Calculated properties

Calculations on YCo2NiB (P4/mmm) with HISS yield a Poisson's ratio (Hill average) of 0.303, a longitudinal speed of sound in a polycrystal of 6.279 km/s, a transverse speed of sound in a polycrystal of 3.336 km/s and an elastic Debye temperature of 486.6 K. Calculations on rock-salt ScP (Fm-3m) with DFT (LDA) yield a Poisson's ratio (Hill average) of 0.241, a longitudinal speed of sound in a polycrystal of 7.530 km/s, a transverse speed of sound in a polycrystal of 4.398 km/s and an elastic Debye temperature of 557.5 K. Calculations on A15 PtTa3 with hybrid DFT (HSE06) yield a Poisson's ratio (Hill average) of 0.295, a longitudinal speed of sound in a polycrystal of 4.736 km/s, a transverse speed of sound in a polycrystal of 2.555 km/s and an elastic Debye temperature of 329.1 K. With DFT-PBEsol, we obtain for monoclinic Ni5Fe3 (No. 10) a Poisson's ratio (Hill average) of 0.305, a longitudinal speed of sound in a polycrystal of 6.247 km/s, a transverse speed of sound in a polycrystal of 3.307 km/s and an elastic Debye temperature of 499.5 K. With DFT-PBEsol, we obtain for Mo6Sn2O (Fm-3m) a Poisson's ratio (Hill average) of 0.398, a longitudinal speed of sound in a polycrystal of 5.290 km/s, a transverse speed of sound in a polycrystal of 2.175 km/s and an elastic Debye temperature of 295.6 K. Calculations on LaTiCu2Ga (I-4m2) with DFT-PBEsol yield a Poisson's ratio (Hill average) of 0.356, a longitudinal speed of sound in a polycrystal of 4.407 km/s, a transverse speed of sound in a polycrystal of 2.085 km/s and an elastic Debye temperature of 266.6 K. Calculations on cubic SnRhV (No. 216) with DFT-PBEsol yield a Poisson's ratio (Hill average) of 0.364, a longitudinal speed of sound in a polycrystal of 5.216 km/s, a transverse speed of sound in a polycrystal of 2.409 km/s and an elastic Debye temperature of 309.1 K. With DFT (LDA), we obtain for cubic AuSbSn (No. 216) a Poisson's ratio (Hill average) of 0.435, a longitudinal speed of sound in a polycrystal of 3.218 km/s, a transverse speed of sound in a polycrystal of 1.090 km/s and an elastic Debye temperature of 126.7 K. With DFT (r2SCAN), we obtain for cubic Hf3GeO8 (No. 215) a Poisson's ratio (Hill average) of 0.321, a longitudinal speed of sound in a polycrystal of 6.379 km/s, a transverse speed of sound in a polycrystal of 3.277 km/s and an elastic Debye temperature of 498.5 K. Calculations on cubic TiBaF6 (No. 225) with DFT (LDA) yield a Poisson's ratio (Hill average) of 0.353. With DFT-PBEsol, we obtain for cubic RuLuNaH6 (No. 216) a Poisson's ratio (Hill average) of 0.218, a longitudinal speed of sound in a polycrystal of 4.792 km/s, a transverse speed of sound in a polycrystal of 2.877 km/s and an elastic Debye temperature of 457.4 K. Calculations on cubic AlSr3O (No. 221) with DFT (LDA) yield a Poisson's ratio (Hill average) of 0.297, a longitudinal speed of sound in a polycrystal of 4.432 km/s, a transverse speed of sound in a polycrystal of 2.383 km/s and an elastic Debye temperature of 268.3 K. Calculations on cubic PdYBa2O6 (No. 225) with DFT-PBEsol yield a Poisson's ratio (Hill average) of 0.283, a longitudinal speed of sound in a polycrystal of 6.013 km/s, a transverse speed of sound in a polycrystal of 3.307 km/s and an elastic Debye temperature of 452.9 K. With hybrid DFT (HSE06), we obtain for cubic Ga4InMgS8 (No. 216) a Poisson's ratio (Hill average) of 0.396. With HISS, we obtain for cubic MoW2Nb (No. 216) a Poisson's ratio (Hill average) of 0.311, a longitudinal speed of sound in a polycrystal of 5.671 km/s, a transverse speed of sound in a polycrystal of 2.969 km/s and an elastic Debye temperature of 392.1 K. With PET-OMat-S (machine-learned potential), we obtain for cubic NiMo3 (No. 223) a Poisson's ratio (Hill average) of 0.341, a longitudinal speed of sound in a polycrystal of 5.954 km/s, a transverse speed of sound in a polycrystal of 2.928 km/s and an elastic Debye temperature of 401.3 K.